Computed values

| crystal | symmetry | case | theory | softest optical mode frequency at q = 0 (negative if unstable) [1/cm] |
|---|---|---|---|---|
| Ti | P6/mmm | +0.5% [11-20] uniaxial strain | GGA-PBE | 136.9 |
| CuAu-ordered GaSb0.5As0.5 | P-4m2 | - | GGA-PBE | 61.01 |
| Al2NiTi | I4/mmm | +1.5% [001] uniaxial strain | MACE-MPA-0 (machine-learned potential) | 147.8 |
| MoSiSn | P3_212 | -3% biaxial (0001) strain at constant perpendicular cell length | GGA-PBEsol | 117.4 |